Task: estimate the r²SCAN + spin-orbit coupling result for holes in the valence band of ZrPdSn in F-43m (remark: The undoped crystal's own electrons and holes change the coefficient by 10 μV/K or more up to 10¹⁹ per cm³ at 600 K and up to 10²⁰ at 900 K, and the second set's often at heavier doping and lower temperature too. Those values, of which some even have their sign reversed, hang on the gap, and on giving electrons and holes the same relaxation time. HSE06 gives these bands a gap of 0.63 eV).
Answer: (PF/τ)_max (300 K) 12 ×10¹⁰ W/(m K² s), (PF/τ)_max (600 K) 37 ×10¹⁰ W/(m K² s) and (PF/τ)_max (900 K) 65 ×10¹⁰ W/(m K² s)

Q: What does HSE06 + spin-orbit coupling give for electrons in OsSi2 in C2/m?
A: The (PF/τ)_max (300 K) is 7.5 ×10¹⁰ W/(m K² s), the (PF/τ)_max (600 K) is 20 ×10¹⁰ W/(m K² s) and the (PF/τ)_max (900 K) is 34 ×10¹⁰ W/(m K² s).

Task: estimate the HSE06 + spin-orbit coupling result for holes in the valence band of MgZnSe2 in P3m1.
Answer: (PF/τ)_max (300 K) 6.7 ×10¹⁰ W/(m K² s), (PF/τ)_max (600 K) 19 ×10¹⁰ W/(m K² s) and (PF/τ)_max (900 K) 34 ×10¹⁰ W/(m K² s)

Q: What does HSE06 + spin-orbit coupling give for electrons as charge carriers in Mg3In2Se6 in R3?
A: The (PF/τ)_max (300 K) is 1.8 ×10¹⁰ W/(m K² s), the (PF/τ)_max (600 K) is 4.9 ×10¹⁰ W/(m K² s) and the (PF/τ)_max (900 K) is 8.6 ×10¹⁰ W/(m K² s).